At the r²SCAN level, Si on Y's site next to Zr on Y's site in cubic Y2O3 [Ia-3] (charge -1, C1 symmetry, local vibrational mode: the highest of 2 found about its light atoms, mainly a stretch of O-Si) (remark: its lab check passed, but had no case like this) shows a harmonic vibrational frequency shift on substituting ³⁰Si for the defect's ²⁸Si of -6.8 1/cm and a harmonic isotopic shift on replacing ¹⁶O with ¹⁸O at a site 1.71 Å from the defect's Si of -25.7 1/cm. According to harmonic transition-state theory on r²SCAN+rVV10//rev-vdW-DF2, the reaction Rh(EtCp)(chd)* → Rh(chd)* + (EtCp)* on Rh(111) precovered with 7.6 CO per nm² (1.57 nm² cell, chd: 1,3-cyclohexadiene) (remark: the same calculation in rev-vdW-DF2 missed its lab check on clean surfaces' barriers; a lower path may have been missed; DFT didn't follow the whole path; the slab's lower magnetic state isn't used; may be too fast, as any rise to the separated fragments isn't counted) has a log10 of the rate constant of the forward reaction in s⁻¹ at 200 °C of 9.1, a log10 of the rate constant of the forward reaction in s⁻¹ at 300 °C of 9.5 and a log10 of the rate constant of the forward reaction in s⁻¹ at 400 °C of 9.9. At the RPBE//rev-vdW-DF2 level, the surface reaction H2(ad) → 2 H(ad) on Mo(110) with coadsorbed N(CH3)2 (4.5 nm⁻²) (simulation cell of 1.12 nm² in the surface plane) (remark: the layer rearranges into a higher form than its reference, and a lower one may exist; any barrier to entering the layer is left out; no saddle, as the path falls straight to the products) shows an Ea,app along the proposed path (gas-phase reactant as reference) of 0.31 eV. At the DD-r²SCAN level, a N-on-O substitution neighboring a Mg-on-Zn substitution in ZnGaInO4 [#10] (ordered cation arrangement, at the O site with 2 Ga and 2 Zn nearest neighbours, mean distance 1.99 Å, net magnetization 1 μB in charge state +2 and 0 μB in charge state +1, metastable structure in charge state +1) (remark: one charge is never the lowest (negative U); the pair isn't bound at some charges) shows a trap level Et − Ev (+2/+1) of 2.07 eV and a trap depth Ec − Et (+2/+1) of 2.01 eV. According to r²SCAN, a Cl interstitial defect in WC [#187] (competing low-energy geometry, Cl_C plus the kicked-out C in an off-lattice position, Cl coordination: 6 W + 9 C, d(Cl–nearest ideal C site) = 0.05 Å) has a ħω_min of the three Cl normal modes (frozen host) of 51 meV, a second-lowest of the three local vibrational mode energies of Cl (host atoms fixed) of 52 meV and a highest vibrational mode energy ħω of Cl (host atoms fixed) of 53 meV. According to r²SCAN+rVV10, the reaction Sn-O + NH3 → Sn-NH2 + H-O of one molecule with one Sn-O bond in amorphous-phase SnO2 (one site picked for a low-lying product, d(Sn–O) = 2.04 Å, ∠Sn–O–Sn = 141°, attacked Sn bound to 6 O, leaving O to 2 Sn) (remark: a learned potential made the glass; other bonds change too; rough, as the saddle's unstable mode wasn't resolved) has a transition-state ΔZPE with respect to the free molecule and the bare glass of 0.09 eV. At the rev-vdW-DF2 level, a 3-atom iron cluster supported on β-Si3N4(10-10) bearing 4.5 NH2 and 4.5 NH per square nanometre (best structure from the search, no reaction with the substrate) (remark: the same calculation in r2SCAN+rVV10 missed its lab check; may include a change of the surface itself; an atom lies within the surface; rests on an intact structure that is metastable against reacting with the surface; the flat form isn't level) shows a binding energy per atom relative to isolated adatoms (positive = bound) of 1.38 eV, an energy required to detach a single atom from the cluster onto the bare surface as an isolated adatom of 2.20 eV, an excess energy per atom relative to the bulk metal of 2.55 eV and an E_bind per atom, free-atom reference (positive = stable) of 2.48 eV. According to optB88-vdW//rev-vdW-DF2, the reaction Al(N(CH3)2)I2* → AlI2* + N(CH3)2* on Al/Cu-terminated η2-CuAl(001) (axes b < c < a) (remark: this method puts whole depositions too far uphill) has a ΔrE for separately adsorbed species of 0.47 eV. At the PBEsol on HSE06 geometries level, a Co-on-Hf substitution in zircon-type HfSiO4 (charge -1, spin 2, about C2v symmetry, nucleus: Co with 6 O at 2.03 to 2.12 Å, part of the defect and with the most spin) (remark: not checked against measurements) shows a ⁵⁹Co NQCC of 183 MHz. At the r²SCAN level, O on S's site next to a vacancy of Mo in 2H-MoS2 [P63/mmc] (2H polytype, at the measured lattice, charge -2, C1 symmetry, local vibrational mode: the only one found about its light atoms) (remark: the structure may be metastable in r2SCAN) shows a ν_harm(¹⁸O) − ν_harm(¹⁶O) for isotopic substitution of the defect O of -29.9 1/cm. According to HISS, a Si vacancy near the interface of SiO2 on Si(111) (8.0 Å into the Si from interface 1, at a site bonded to 4 Si) (remark: one site in one model; a nearby site is lower; a lower state of another sort isn't counted; the same calculation in HSE06 missed its lab check) has a U_eff (q = 0) of 0.77 eV and a U_eff (q = -1) of 0.07 eV. According to HSE06-D3(BJ) on r²SCAN+rVV10 geometries, one F atom on free-standing graphene with a six-atom hole (one ring) whose 6 rim atoms each carry one F (remark: barely checked against measurements) has an adsorption energy E_ads at the most favourable site (referenced to the free atom, positive means bound) of 2.39 eV, a deepest-site energy referenced to half the gas-phase F2 energy, negative if favorable of -1.64 eV and an energy of the deepest site relative to adsorption on the pristine sheet of -1.15 eV. At the HSE06 level, Zn on Hf's site near the interface of amorphous HfO2 on amorphous In3GaZn2O8 (1.7 Å into the amorphous HfO2 from interface 2, at a site bonded to 6 O) (remark: one site in one model) shows a total spin moment in charge state +1 of 1 μB, a shortest bond distance from the Zn atom, to a neighbouring O, charge state +1 of 1.919 Å, an intrinsic atomic orbital (IAO) partial charge of Zn in charge state +1 of 1.54 e and a max. Hirshfeld spin per atom (O, q = +1) of 0.68 μB. According to r²SCAN, a free-standing 1.14 nm thick (110) film of Cu [Fm-3m] (9 atomic layers, with 5.5 Cl atoms/nm² adsorbed in an ordered layer on the top face) has a Cl height above the topmost atom of the film of 1.82 Å and a smallest Cl adatom–Cu nearest-neighbour separation of 2.22 Å. At the r²SCAN level, RuSi [#221] (compressed along the [100] axis, cell otherwise free to relax) (remark: past the first instability in r2SCAN) shows an ε_trans along [010] at ε_axial = −12% of 3.3 %, an ε_trans along [010] at ε_axial = −14% of 4.1 %, an ε_trans along [010] at ε_axial = −16% of 5.9 %, an ε_trans along [010] at ε_axial = −17% of 7.1 % and an ε_trans along [010] at ε_axial = −18% of 8.4 %. At the r²SCAN on HSE06 geometries level, a Cl-on-O substitution neighboring an Al-on-Zr substitution in baddeleyite (ZrO2) (charge +1, spin 1/2, on the O site with 3 Zr at a mean 2.09 Å, about C1 symmetry, nucleus: Cl with 1 Al at 2.31 Å, 2 Zr at 2.52 to 2.55 Å and 1 O at 2.63 Å, part of the defect, 2.63 Å from the atom with the most spin) (remark: this charge is never the stable one; the isotropic part lacks core polarization; in a test radical the isotropic part was over 25% off the all-electron value) shows a ³⁵Cl isotropic hyperfine coupling constant of 11.5 MHz and an A_aniso(³⁵Cl) (A∥ = A_iso + 2A_aniso) of 11.9 MHz. According to HSE06, a vanadium-on-Ti substitution in anatase (TiO2) (N↑ − N↓ equivalent to 1 μB at q = 0 and 2 μB at q = -1) has an offset ΔQ of the potential energy curve minima for charge states 0 and -1 of 1.58 amu^½ Å and a maximum atomic displacement between charge states 0 and -1 of 0.11 Å. At the HSE06 on r²SCAN geometries level, an O atom (bonded to 3 Ga; 3.42 Å from the defect) at interstitial H (charge -1; as a hydroxyl; nearest metals In at 2.5 Å, Ga at 2.6 Å, Ga at 2.6 Å, In at 3.0 Å and Ga at 3.2 Å) in amorphous In-Ga-O with In:Ga = 1:5 (remark: such values missed their lab check; a learned potential made the glass; metals trap two of the electrons, and in HSE06 such forms are almost never as stable as charge +1) shows a C_Q(¹⁷O) of 5.73 MHz. At the r²SCAN+rVV10 level, the band of the antisymmetric deformation of CH3 bonded to Si (mixed with the umbrella of CH3 bonded to N; 4 modes per cell) at the reacting site after the step SiMe2(NMe2)2 → SiMe2(NMe2)* + NMe2* on bare (-111) surface of monoclinic HfO2 (lateral cell size 1.3 nm²) (remark: the product may have lower forms) shows a contribution of the assigned motion to the band of 80 %. According to r²SCAN+rVV10, Co 3-atom cluster on α-cristobalite SiO2(101) with 4.9 Cl per square nanometre (best structure from the search, no reaction with the substrate) (remark: this method missed its lab check; may include a change of the surface itself; rests on an intact structure that is metastable against reacting with the surface) has an E_bind per atom, free-atom reference (positive = stable) of 1.79 eV. At the r²SCAN level, an O atom (bonded to 3 Ga; 3.68 Å from the defect) at an O vacancy with one H 2.9 Å away (charge -1; as H on metal; the missing O was bonded to 3 Ga; the metals nearest to the vacant site are Ga at 1.6 Å, Ga at 1.6 Å, Ga at 2.1 Å, Ga at 3.4 Å and Ga at 3.4 Å) in amorphous Ga-Zn-O with Ga:Zn = 5:1 (remark: not checked against measurements; a learned potential made the glass; metals trap two of the electrons; without the cell's charged background, about 0.2 eV higher per unit of positive charge; with the core hole its sign may differ) shows an initial-state oxygen 1s core-electron binding energy minus its mean value in the film without defects of -0.01 eV and an O 1s binding energy shift without final-state effects, relative to the same atom in the absence of the defect of 0.04 eV. According to LAK on r²SCAN geometries, sulfur-doped In2O3 (Ia-3) with [S_O] = 1.9×10²¹ cm⁻³ (4.17% of that sublattice) (periodic dopants in the neutral charge state, lattice vectors of the r2SCAN-relaxed undoped host, spin-orbit effects omitted) (remark: not checked against measurements) has a calculated energy gap of the pure host crystal of 1.915 eV. According to ωB97M-V//r²SCAN+rVV10, the reaction La(acnac)* + F* + Hacnac(g) → La(acnac)2* + HF(g) (acnac = 4-iminopent-2-en-2-olate) at a top La atom (originally bonded to 9 F) on (0001)-oriented LaF3 surface (lateral cell area of 1.33 nm²) (remark: not checked against measurements; a state may be metastable) has a ΔE_uptake of the ligand of 0.40 eV. At the RPBE ΔSCF on r²SCAN+rVV10 geometries level, a surface Pt atom (bonded to H and 9 Pt; 1.1 Å below the adsorbate-free surface's top heavy atom) beside reacted pyridine (split into C5H4N (on O and Pt) and H (on Pt)) on Pt(111), with a quarter layer of O in fcc hollows (2×2) (coverage 0.94 per nm²) (remark: its lab check passed, but had no case like this; other products may be lower) shows a Pt 4f7/2 BE (vs. EF, one-point calibration to experiment) of 71.59 eV and a platinum 4f7/2 core-electron binding energy shift (ΔCEBE) from the same level in the substrate of 0.53 eV.